| crystal | space group | method | ΔE_f [eV atom⁻¹] |
|---|---|---|---|
| MgZnO2 | R3m | MACE-MPA-0 (machine-learned potential) | -2.2 |